With r²SCAN, we obtain for Co migration by the interstitial mechanism in anatase TiO2 (space group I41/amd) (path: the lowest for long-range travel, charge +3) (remark: a rival form or path lies close; the supercell may bias an open shell's anisotropy; not checked against measurements) a biaxial strain sensitivity of the activation energy for migration, (001) plane, tension positive of -9 meV/%, a lowest (signed) strain coefficient of the migration energy among orientations, under uniaxial tension along [100] of -41 meV/% and a (∂E_m/∂ε)_max over orientations, uniaxial stress along [100], tension positive of 34 meV/%. Calculations on Ge migration by the vacancy mechanism in 4H-SiC (space group P63mc) (path: the lowest for long-range travel within one plane, on Si's site, paired with a vacancy of Si, charge -2) with r²SCAN (remark: a rival form or path lies close; the pair may not be bound; the supercell may bias an open shell's anisotropy; not checked against measurements) yield a biaxial strain sensitivity of the activation energy for migration, (001) plane, tension positive of 37 meV/%, a lowest (signed) strain coefficient of the migration energy among orientations, under uniaxial tension along [100] of -73 meV/% and a (∂E_m/∂ε)_max over orientations, uniaxial stress along [100], tension positive of 171 meV/%. Calculations on diffusion of interstitial Ag in beta-silicon nitride (space group P6₃/m) (path: the lowest for long-range travel along one line, charge 0) with GGA-PBEsol (remark: the supercell may bias an open shell's anisotropy; not checked against measurements) yield a biaxial strain sensitivity of the activation energy for migration, (001) plane, tension positive of -8 meV/% and a strain derivative of the migration barrier for uniaxial stress along [100] (tensile strain positive) of -2 meV/%.